First-principles data

GaN(11-20) (clean surface), reaction SiH2Cl2(g) → SiH2Cl* + Cl* (dissociative adsorption; SiH2Cl goes to the N atom and Cl to the Ga atom) at two bonded surface atoms (bare Ga and bare N), lateral cell size 1.14 nm² / r2SCAN+rVV10 / change in the cell's outward dipole (with the products adsorbed, from the surface before the step) -0.08 e Å
OH-terminated SiO2(101) (α-cristobalite, single silanols, 4.9 OH nm⁻²), etch step (*O)2SiF2 + H2S(g) → (*O)SiF2(SH) + *OH (H2S breaking the Si-O back bond; once the site has reacted with 1 HF), 1.63 nm² slab model / r2SCAN+rVV10 / change in the cell's outward dipole (with the products adsorbed, from the surface before the step) 0.15 e Å
hydrogen-terminated Si(111) surface, reaction Si3H8(g) + H* → Si2H5* + SiH4(g) (exchange with a surface group; the molecule's Si atom gives one of its own H atoms to the leaving group, and takes the surface's) at a surface Si atom, lateral cell size 1.15 nm² / r2SCAN+rVV10 / change in the cell's outward dipole (after the step, with any gaseous product gone, from the surface before the step) 0.00 e Å
β-Si3N4(0001) with a mixed termination of 6.0 NH and 6.0 Cl per nm², etch step (*N)2(*NH)SiCl + HF(g) + HF(g) → (*N)2(*NH)SiF + HCl(g) + HF(g) (HF replacing Cl, with a second HF as the proton's relay), 1.50 nm² slab model / r2SCAN+rVV10 / change in the cell's outward dipole (at the transition state, from the surface before the step) 0.06 e Å / change in the cell's outward dipole (after the step, with any gaseous product gone, from the surface before the step) 0.00 e Å
OH-covered 4H-SiC(0001) (one OH on each outermost Si), etch step (*C)3Si(OH) + HF(g) + H2O(g) → (*C)2SiF(OH) + *CH + H2O(g) (HF breaking the Si-C back bond, with H2O as the proton's relay), 0.98 nm² slab model / r2SCAN+rVV10 (remark: on the hexagonally stacked one of this polytype's two terraces) / change in the cell's outward dipole (after the step, with any gaseous product gone, from the surface before the step) -0.11 e Å
unpassivated surface of amorphous InGaZnO4, etch step CF4(g) → CF3 (on 1 O) + F (on 1 Ga and 1 Zn) (CF4 breaking its C-F bond), 1.16 nm² slab model / r2SCAN+rVV10 (remark: one patch of a glass that a learned potential made) / change in the cell's outward dipole (with the products adsorbed, from the surface before the step) 0.01 e Å
clean AlN(11-20), reaction InCH3(g) → InCH3* (adsorption of a growth species), 1.07 nm² cell / r2SCAN+rVV10 / change in the cell's outward dipole (with the molecule adsorbed, from the slab before adsorption) 0.19 e Å